First-principles data

compound & symmetry & system & functional & remark & result \\
\hline
MgAg2SiSe4 & I-42m & - & r²SCAN & - & D_calc 5.266 g/cm^3; average nearest-neighbour interatomic distance 2.456 Å; cell parameter a 7.516 Å; c lattice constant 6.521 Å; average Mg-site bond length (8 nearest neighbors) 3.061 Å \\
Ge3Si2C & P3m1 & +0.5% biaxial strain in the (10-10) plane & HSE & - & density of states N(E) averaged over approximately E_F ± 0.2 eV 0.041 states/eV per atom; energy relative to the unstrained structure 0.620 meV per atom; ⟨σ_∥⟩ (tension positive) 1.101 GPa \\
Mg2Zn2SeTe3 & P-4m2 & +0.75% shear strain between [100] and [001] & r²SCAN & - & energy relative to the unstrained structure 0.117 meV per atom; shear stress component 0.169 GPa \\
Lu3HfPd4 & Cm & - & r²SCAN & - & minimum first-shell distance around Lu 2.764 Å; longest Lu–neighbour distance in the first coordination sphere 2.987 Å \\
PtP2 & Pa-3 & on the lattice of PtAs2 & HLE17 & - & theoretical energy gap 0.0 eV \\
TaWMoAs3 & R3 & - & GAM & doubtful: it relaxed to a cell whose proportions differ from the given one's by over 8% & enthalpy of formation 0.2 eV per atom \\
NaInS2 & C2 & - & TASK & - & harmonic average of the effective mass of holes over crystal directions 1.042 m_0 \\
Zr2TiNi & P4/mmm & - & GGA-PBEsol & - & volume per atom 18 Å^3/atom \\
TiNbRh2Pt2Zn2 & C222 & - & GGA-PBEsol & - & bulk modulus 226 GPa \\
SrCaLa4In2N2 & I4/mmm & +3.6% uniaxial strain along [110] & GGA-PBEsol & - & energy relative to the unstrained structure 10.59 meV per atom; uniaxial stress (tension positive) 3.577 GPa \\
rock-salt lead selenide & Fm-3m & +3% shear strain between [110] and [001] & r²SCAN & - & energy relative to the unstrained structure 1.514 meV per atom; shear stress component 0.549 GPa \\
Ti3MoIn2 & P4/mmm & - & GGA-PBEsol & - & bulk modulus 126 GPa \\
BeHgZn2S4 & I-42m & - & PET-OMat-S (machine-learned potential) & - & enthalpy of formation -0.7 eV per atom \\
AlB7N8 & P3m1 & +1% biaxial strain in the (0001) plane & GFN1-xTB (tight binding) & - & energy relative to the unstrained structure 3.329 meV per atom; ⟨σ_∥⟩ (tension positive) 7.995 GPa \\
Ta3NbRh4In2 & Amm2 & -0.8% biaxial strain in the (010) plane & HSE & - & theoretical energy gap 0.0 eV \\
GaAl3As3Sb & Pmm2 & - & GGA-PBEsol & - & lowest zone-center optical phonon frequency (negative if imaginary) 58.39 cm⁻¹ \\